DFT results

[LAK on r2SCAN geometries] F-43m GaP host with zinc incorporated at 3.12% of the gallium lattice positions (7.7×10²⁰ cm⁻³), non-SOC calculation, ordered array of neutral impurities, host at its undoped r2SCAN lattice constants (remark: the same calculation in HSE06 missed its lab check): optical effective mass m*_opt (undoped host, rigid bands, same hole concentration) = 0.486 m_0, unscreened intraband plasma energy ħω_p of the dopant-free host with the Fermi level rigidly shifted to the same hole density = 1.48 eV
[r2SCAN with HSE06 band edges] orthorhombic PbZrO₃ in Pbam, #55, substitutional Cr on the Zr site (remark: less sure for a partly filled d or f shell; a charge may not be stable; the host's gap is unsure; this method missed its lab check): (2+/+) charge transition level above the VBM = 0.87 eV, (2+/+) charge transition level below the CBM = 2.98 eV, (+/0) charge transition level above the VBM = 1.04 eV, donor ionization energy (+/0) = 2.81 eV, acceptor ionization energy (0/−) = 1.22 eV, (0/−) charge transition level below the CBM = 2.63 eV
[GGA-PBEsol] C diffusion along the coherent interface of Ir(111) with Ru(0001), 1:1 surface cells in registry, relative rotation 0°, ruthenium strained by 0.5% and 0.5% (remark: the same calculation in r2SCAN missed its lab check; an idealized interface): C interstitial migration barrier along [1̄01] = 1.44 eV, C interstitial migration barrier along [12̄1] = 1.44 eV
[r2SCAN with a full core hole] amorphous phase of In-Ga-Zn-O with 3:1:1 cation stoichiometry, O atom (of a hydroxyl; neighbours Ga at 1.88 Å (which has 4 O), Zn at 2.15 Å (5 O), In at 2.32 Å (6 O); H at 1.023 Å; 1.02 Å from the defect) at interstitial H (charge +1; as a hydroxyl; nearest metals In at 2.5 Å, Ga at 2.6 Å, Zn at 2.6 Å, In at 2.6 Å and In at 2.7 Å) (remark: such values missed their lab check; a learned potential made the glass): O K-edge XAS onset shift vs. the same atom in the defect-free structure = 1.93 eV, O K-edge XAS spectral centroid relative to that of the same atom in the absence of the defect = 1.60 eV
[PBEsol on HSE06 geometries] theta-Al₂O₃, substitutional Si on the Al site, charge 0, spin 1/2, on the Al site with 4 O at a mean 1.77 Å, about C1 symmetry, nucleus: O with 1 Si at 1.69 Å and 2 Al at 1.88 to 1.92 Å, 1.69 Å from the atom with the most spin (remark: this charge is never the stable one): ¹⁷O isotropic hyperfine coupling constant = -119 MHz, ¹⁷O dipolar hyperfine coupling T (A∥ = a_iso + 2T) = -8.47 MHz, quadrupolar coupling constant χ of oxygen-17 = 3.65 MHz, local spin population from Voronoi analysis = 0.072 electrons
[r2SCAN + Landauer transport] (111)-twinned MnP-type NiSi with Si replaced by Cu at the twin boundary, number of solute atoms per unit GB area = 0.88 nm⁻² (remark: this method missed its lab check on pure metals' clean boundaries; the solute hardly binds there; the solute's site lies off the boundary plane; may not be converged): impurity-induced excess boundary resistance (resistance × area) = 0.060 fΩ m², areal resistance = 1.61 fΩ m², mean reflection coefficient for electrons = 49.7 %, area-normalised Landauer conductance, G/A = 0.3079 ×10¹⁵ S/m²
[LAK ΔSCF on r2SCAN geometries] a-In₂O₃, O atom (of a hydroxyl; neighbours In at 2.08 Å (which has 4 O), In at 2.31 Å (5 O); H at 0.968 Å; 0.97 Å from the defect) at interstitial H (charge -1; as a hydroxyl; nearest metals In at 2.7 Å, In at 2.8 Å, In at 2.9 Å, In at 3.2 Å and In at 3.7 Å) (remark: a learned potential made the glass; metals trap two of the electrons, and in HSE06 such forms are almost never as stable as charge +1; without the cell's charged background, about 0.2 eV higher per unit of positive charge): EB(O 1s) − ⟨EB(O 1s, defect-free film)⟩ = 1.05 eV
[transition-state theory on PBEsol with r2SCAN+rVV10's prefactor] isolated Sb adatom on the bare InP(110) surface (remark: the same calculation in r2SCAN+rVV10 missed its lab check on barriers): site-to-site jump frequency per path along the second-easiest direction at 25 °C = 0.00032 s⁻¹, site-to-site jump frequency per path along the second-easiest direction at 100 °C = 0.52 s⁻¹, site-to-site jump frequency per path along the second-easiest direction at 250 °C = 2400 s⁻¹, site-to-site jump frequency per path along the second-easiest direction at 400 °C = 260000 s⁻¹
[r²SCAN] monoclinic HfO₂, complex formed by Cu at an interstitial site and substitutional Ba on the Hf site, ground-state configuration in each charge state (remark: the supercell may bias an open shell's anisotropy; not checked against measurements): biaxial strain coefficient of the formation energy, (001) plane, tensile strain positive, charge state q = 0 = -496 meV/%, dE_f/dε (uniaxial stress ∥ [100], tensile ε > 0, q = 0) = -247 meV/%
[PBEsol on HSE06 geometries] GaN, complex formed by substitutional S on the N site and substitutional Li on the Ga site, charge +1, spin 1, about Cs symmetry, nucleus: Li with 3 N at 1.88 to 2.13 Å, 1 S at 2.29 Å and 1 Ga at 2.69 Å, part of the defect, 2.12 Å from the atom with the most spin: ⁷Li quadrupole coupling constant (QCC) = 0.26 MHz, local spin population from Voronoi analysis = 0.042 electrons
[HISS] Ga vacancy near the SiO₂ interface on both polar faces of GaN, d = 1.2 Å from interface 2 into GaN, (0001̄) N-face of GaN abutting SiO₂, NN: 4 N (remark: one site in one model; a metastable level in HSE06; the defect moves or rebonds away from this site; the same calculation in HSE06 missed its lab check): (-1/-2) charge transition level above the VBM of GaN = 2.16 eV
[r2SCAN with HSE06 band edges] orthorhombic ordered Mg₀.₅Zn₀.₅O in Pmc2₁, #26, substitutional Cu on the Mg site, ordered phase of the alloy, optimal growth conditions for incorporation, chemical potentials of 0 eV (Cu) and -4.38 eV (Mg) relative to their elemental references (remark: the host itself is unstable; the chemical potentials are unsure; not checked against measurements): formation energy at the VBM for charge state +1 = -0.65 eV, formation energy at the VBM for charge state 0 = 0.65 eV, formation energy at the VBM for charge state -1 = 3.94 eV, formation energy with the Fermi level at midgap = 0.65 eV
[r2SCAN+rVV10 with HSE06 band edges] tellurobismuthite (Bi₂Te₃), Mo at an interstitial site, optimal growth conditions for doping, Mo at -0.08 eV on a chemical-potential scale where the pure element is 0 (remark: a lower state may be missing; not checked against measurements): formation energy at the VBM for charge state +3 = 0.39 eV, formation energy at the VBM for charge state +2 = 1.20 eV, formation energy at the VBM for charge state +1 = 1.93 eV, formation energy at the VBM for charge state -2 = 5.00 eV, formation energy with the Fermi level at midgap = 1.66 eV
[r2SCAN on r2SCAN+rVV10 geometries] hydrogenated amorphous silicon carbonitride (a-SiCN:H, 21 at.% H, Si₄₆N₃₂C₂₆H₂₈ cell), reaction Si-H + HCl → Si-Cl + H2 of one molecule with one Si-H bond, one typical 1.5 Å bond, first coordination shell of the target Si: 1 × H at 1.50 Å and 3 × C at 1.78, 1.82, 1.97 Å, leaving H 1-fold coordinated by Si (remark: not checked against measurements; the glass is a bond-switching model; this glass's gap and easiest reactions may be those of defects): energy of the molecular precursor state relative to the gas-phase molecule plus the empty glass = -0.23 eV
[LAK on r2SCAN geometries] amorphous phase of In-Ga-Zn-O with 2:3:1 cation stoichiometry, O atom (bonded to 1 In, 1 Ga and 1 Zn; 3.12 Å from the defect) at an O vacancy (charge +2; the missing O was bonded to 1 In, 1 Ga and 1 Zn; nearest metals Zn at 2.3 Å, In at 2.4 Å, Ga at 2.6 Å, In at 3.0 Å and In at 3.2 Å) (remark: such values missed their lab check; a learned potential made the glass; includes a lasting rearrangement of the glass): C_Q (e²qQ/h) of ¹⁷O = 3.15 MHz
[HSE06 on r2SCAN geometries] indium zinc oxide (amorphous, 5 In per 1 Zn), In atom (bonded to 6 O; 2.60 Å from the defect) at interstitial H (charge -1; as a hydroxyl; nearest metals Zn at 2.6 Å, In at 2.6 Å, In at 2.7 Å, In at 2.8 Å and In at 2.8 Å) (remark: such values missed their lab check, which had only other elements; a learned potential made the glass; it may ionize in a larger cell; metals trap two of the electrons, and in HSE06 such forms are almost never as stable as charge +1; includes a lasting rearrangement of the glass): nuclear quadrupole interaction constant C_Q(¹¹⁵In) = 179 MHz
[optB86b-vdW on r2SCAN geometries] cubic RuSi in Pm3̄m, #221, W diffusing by the vacancy mechanism, substitutional on the Si site, paired with V_Si (remark: not checked against measurements; an upper bound; activation energies built on it missed their lab check): 3D migration barrier = 3.49 eV, highest transition-state energy among the impurity hops, referenced to the ground-state impurity–vacancy complex = 2.58 eV
[r2SCAN ΔSCF] cubic Y2O3 in Ia-3, Ca on Y's site next to interstitial H, charge 0, on the Y site with 6 O at 2.28 Å, atom: O with 1 H at 0.99 Å, 3 Y at 2.34 to 2.62 Å, 1 Ca at 2.45 Å and 1 O at 2.80 Å, 1.0 Å from the defect (remark: such values missed their lab check): EB(O 1s) − EB(O 1s, perfect crystal) = 2.47 eV, initial-state contribution to the O 1s core-level shift relative to the perfect crystal = 1.68 eV, core-hole screening component of the oxygen 1s XPS chemical shift vs. the defect-free crystal = 0.79 eV
[r²SCAN] LiNbO3-type LiTaO₃, substitutional Au on the Li site (remark: this charge state isn't settled): gold Bader net charge at a total defect charge of +2 = 1.20 e
[r2SCAN+rVV10] SrO-terminated tetragonal SrTiO₃(001), initially bare, with 0.8 O per nm² each replaced by 2 Br, removal of one surface atom as SrBr2(g), 1.21 nm² supercell (remark: not checked against measurements; an upper bound): lowest-energy removal cost among the sites examined, any ligands taken off the surface = 6.19 eV
[HSE06 on r2SCAN geometries] indium gallium oxide (amorphous, 3 In per 1 Ga), metal with the most spin at an O vacancy holding one H (charge 0; with one electron trapped on metals) (remark: not checked against measurements; a learned potential made the glass; this method's Ga and In couplings were 30 to 70% too small in two measured radicals; the isotropic part lacks core polarization; such forms are almost never the stable ones; most sites may ionize in a larger cell): ¹¹⁵In isotropic hfc, average over 4 sites occupied by In = 4533 MHz, isotropic ¹¹⁵In HFCC (minimum over 4 sites with In as that atom) = 2695 MHz, maximum ¹¹⁵In a_iso across the 4 sites where that metal is indium = 6991 MHz, scatter (1σ) of the isotropic ¹¹⁵In hyperfine coupling over 4 sites where that is In = 1801 MHz
[PBEsol on HSE06 geometries] ordered Hf₀.₅Zr₀.₅O₂ in Pc, #7, complex formed by substitutional Sc on the Hf site and substitutional F on the O site, polar orthorhombic phase, alternating Hf/Zr (001) layers, charge state -1, S = 1/2, O site coordinated by 2 Hf and 1 Zr (average distance 2.11 Å), approximately C1 symmetry: total spin population on the F atoms = 0.01 electrons, total spin population on the Hf atoms = 0.14 electrons, total spin population on the O atoms = 0.30 electrons, total spin population on the Sc atoms = 0.00 electrons, total spin population on the Zr atoms = 0.54 electrons
[r2SCAN ΔSCF on HSE06 geometries] HfO₂/SiO₂ on Si₀.₅Ge₀.₅(001) pseudomorphically strained to Si, O atom (bonded to 2 Si at 1.61 to 1.70 Å with an angle of 161°; 1.7 Å from the defect's centre; at the Si0.5Ge0.5/SiO2 interface at the channel's lower face) at a Si dangling bond (backed by one Ge, one O and one Si) (charge -1; at the Si0.5Ge0.5/SiO2 interface at the channel's lower face) in a stack (remark: atoms' shifts narrowly missed their lab check; one small model of the interface; the alloy is an ordered stand-in): O 1s BE shift vs. the same atom without the defect = -0.97 eV
[r2SCAN+rVV10] polar o-HfO₂ co-doped on the cation sublattice with Ba (3.12%) and Mo (3.12%), zero pressure, single Hf₃₀BaMoO₆₄ SQS realization, uniform (no nucleation or domain walls) switching via Pbcm with through-plane O displacement past the cations: V‡ per cation site = 32.93 Å3, calculated energy band gap (at the transition state) = 1.84 eV